Sc$_{6}$AsP$_{2}$S$_{3}$ in C2/m by PBEsol => isotropic aggregate V$_{P}$ 6.994 km/s, transverse wave speed c$_{T}$ in a polycrystalline solid 4.117 km/s, θ$_{D}$^el 519.3 K
YScB$_{4}$ in Immm by PBEsol => isotropic aggregate V$_{P}$ 9.635 km/s, transverse wave speed c$_{T}$ in a polycrystalline solid 6.246 km/s, θ$_{D}$^el 920.7 K
K$_{2}$NaZnF$_{6}$ in Fm$\bar{3}$m by SevenNet-0 (machine-learned potential) => isotropic aggregate V$_{P}$ 4.604 km/s, transverse wave speed c$_{T}$ in a polycrystalline solid 2.458 km/s, θ$_{D}$^el 330.5 K
Sr$_{3}$CaBi$_{6}$ in C2 by PBEsol => isotropic aggregate V$_{P}$ 2.835 km/s, transverse wave speed c$_{T}$ in a polycrystalline solid 1.494 km/s, θ$_{D}$^el 154.0 K